{"compound": "NiSi", "space_group": "Pnma", "system": "0.2 at.% excess Ni", "method": "PBEsol + dilute-defect thermodynamics", "remark": "the same calculation in r2SCAN missed its lab check on diffusion in compounds", "effective activation energy at 300 °C of diffusion by the Si vacancy, formation plus migration (along b) [eV]": 1.67, "effective activation energy at 300 °C of diffusion by the Ni antisite-vacancy pair, formation plus migration (along b) [eV]": 1.49, "effective activation energy at 300 °C of diffusion by the divacancy, formation plus migration (along b) [eV]": 3.35, "effective activation energy at 300 °C of diffusion by the Ni interstitial, formation plus migration (along b) [eV]": 2.43, "effective activation energy at 300 °C of diffusion by the Si interstitial, formation plus migration (along b) [eV]": 4.86}
{"compound": "a-Al2O3 slab with 7.2 surface OH per nm²", "system": "reaction O-H* + PCl3 → O-PCl2* + HCl, 1.11 nm² surface unit cell", "method": "r2SCAN+rVV10", "remark": "one patch of a glass that a learned potential made; other bonds change too; the slab has a lower form", "length of the new P-O bond in the product [Å]": 1.53}
{"compound": "an intermediate of the gas-phase addition MoO2Cl2 + BH3 → MoH(O)(BH2O)Cl2", "system": "singlet, with both the old and the new bonds", "method": "PBE0-D3(BJ)//ωB97X-D3(BJ)", "remark": "not checked against measurements", "enthalpy at 298 K relative to the separated reactants [kJ/mol]": -92.5}
{"compound": "Al3Sc", "space_group": "Pm-3m", "system": "dissolved Mn, rich limits set by the pure elements or spontaneous vacancies, ignoring other compounds", "method": "optB86b-vdW on r2SCAN geometries", "remark": "the same calculation in r2SCAN missed its lab check", "equilibrium activation energy of diffusion by Al vacancies, from its most stable site (Al-rich) [eV]": 3.19, "equilibrium activation energy of diffusion by Al vacancies, from its most stable site (Sc-rich) [eV]": 2.14}
{"compound": "MeSH adsorbed on Mo(110), with half a layer of O in threefold hollows (2×1)", "system": "0.89 intact molecules per nm²", "method": "rev-vdW-DF2", "remark": "not checked against measurements; at best metastable, as a reacted form is lower in r2SCAN+rVV10", "adsorption energy (negative if bound) [eV]": -1.07}
{"compound": "COS adsorbed on the clean RuAl(110) surface", "system": "1.00 intact molecules per nm²", "method": "r2SCAN+rVV10", "remark": "at best metastable, as a reacted form is lower in r2SCAN+rVV10", "deformation energy of the surface [eV]": 0.26, "deformation energy of the adsorbate [eV]": 3.27, "interaction energy of the deformed adsorbate and surface [eV]": -5.47, "nonlocal dispersion term of the adsorption energy [eV]": -0.32, "zero-point energy change on adsorption [eV]": -0.02, "highest harmonic wavenumber of the adsorbate [cm-1]": 1194}
{"compound": "wurtzite-type AlN with scandium substituted on 8.33% of the cation sites", "system": "zero external stress, random alloy modelled by one Al44Sc4N48 SQS", "method": "DFT-LDA", "remark": "the same calculation in r2SCAN+rVV10 missed its lab check", "optical permittivity perpendicular to c": 4.68, "optical permittivity along c": 4.92}
{"compound": "clean TiN(100) surface", "system": "reaction PhSH → SH* + C6H5* (PhSH = benzenethiol), 1.16 nm² surface unit cell", "method": "rev-vdW-DF2//r2SCAN+rVV10", "remark": "r2SCAN+rVV10 missed its lab check on barriers", "activation barrier (from the adsorbed state) [eV]": 0.79, "transition-state energy (relative to the separated reactants) [eV]": -0.24}
{"compound": "Sc_Al–Sc_Al pair at the 180° (10-10) domain wall in wurtzite AlN", "system": "IDB* inversion domain boundary, zigzag, net defect charge 0e, x, y, z = (0.333, 0.667, 0) and (-0.333, 0.333, 0.5) in the nonpolar parent phase, one defect in every 93 Å² of boundary", "method": "r2SCAN+rVV10", "shortest bond of Sc (at its best place at the wall) [Å]": 2.02, "Bader charge of Sc (at its best place at the wall) [e]": 1.88, "shortest bond of Sc (in its preferred domain) [Å]": 2.03, "Bader charge of Sc (in its preferred domain) [e]": 1.88}
{"compound": "isolated Fe⁰–Bi⁰ atom pair", "system": "unrestricted formalism, lowest electronic state obtained", "method": "scalar-relativistic Hartree-Fock", "remark": "unlike r2SCAN's", "net number of unpaired spins (2 Å apart)": 3, "net number of unpaired spins (2.2 Å apart)": 3, "net number of unpaired spins (2.4 Å apart)": 3}
{"compound": "alpha-quartz SiO2", "system": "Si vacancy (V_Si), overall spin moment 1 μB when the defect charge is -1, 0 μB when it is -2, metastable arrangement when it is -1", "method": "r2SCAN meta-GGA", "remark": "one charge is never the lowest (negative U)", "mass-weighted displacement ΔQ between the charge states (-1/-2) [amu^½ Å]": 2.31, "largest displacement of an atom between the charge states (-1/-2) [Å]": 0.24}
{"compound": "gas-phase reaction CH3CH2SH + cyclo[CH2SiH2CH2SiH2] → CH3CH2SSiH2CH2SiH2CH3", "system": "second reactant: a molecular model of a carbosilane ring of two Si; surface modeled: a low-k organosilicate", "method": "ωB97X-D3(BJ)", "H-S distance (reacting bond in the first reactant) [Å]": 1.34, "H-S Mayer bond order (reacting bond in the first reactant)": 0.97, "Si-C distance (reacting bond in the second reactant) [Å]": 1.89, "Si-C Mayer bond order (reacting bond in the second reactant)": 1.03, "Hirshfeld charge on the Si at the reaction site in the second reactant [e]": 0.34}
{"compound": "rhombohedral Bi2Te3", "space_group": "R-3m", "system": "F at an interstitial site (F_i)", "method": "r2SCAN+rVV10 with HSE06 band edges", "remark": "a lower state may be missing; spin-orbit coupling matters here, and is left out; this method missed its lab check", "transition level above valence band (+1/-1) [eV]": 0.21, "transition level below conduction band (+1/-1) [eV]": 0.64}
{"compound": "all-amorphous HfO2-on-In2O3 stack", "system": "Hf atom (bonded to 5 O at 1.97 to 2.46 Å and 1 N at 2.05 Å; bonded to the added N; 0.9 Å into the amorphous HfO2 from the interface) at an O vacancy with added NH (charge +4; 1.3 Å into the amorphous In2O3 from the interface) in a stack", "method": "PBEsol ΔSCF on HSE06 geometries", "remark": "atoms' shifts narrowly missed their lab check; one small model of the interface; includes a wider rearrangement of the stack; atoms move off their sites; the passivant doesn't stay bonded at the defect; the frozen core made Hf's shifts 21% too large in test molecules", "core-level Hf 4f binding-energy shift (relative to the same atom without the defect) [eV]": 0.33, "initial-state part of the Hf 4f shift (relative to the same atom without the defect) [eV]": 0.53, "final-state (screening) part of the Hf 4f shift (relative to the same atom without the defect) [eV]": -0.20}
{"compound": "Pd_Pt defect in a free-standing 1T-PtS2 monolayer", "method": "rev-vdW-DF2", "remark": "a lower bound, as the guest's own compounds aren't counted; not checked against measurements", "formation energy when neutral (Pt-rich, with Pd from fcc Pd) [eV]": 0.52, "formation energy when neutral (S-rich, with Pd from fcc Pd) [eV]": -0.47}
{"compound": "gas-phase reaction Hf(MeCp)2(CH3)2 + HOSiH2OSiH2OH → Hf(OSiH2OSiH2OH)(MeCp)2(CH3) + CH4", "system": "second reactant: a molecular model of a pair of neighbouring silanols; surface modeled: silica", "method": "ωB97X-D3(BJ)", "reaction entropy at 298 K and 1 bar [J/(mol K)]": -58.4, "zero-point contribution to the reaction enthalpy [kJ/mol]": 2.4}